* beta-Ge3N4 (P63/m), (0001) surface, 6.2 Å film: PBE ionization potential 6.18 eV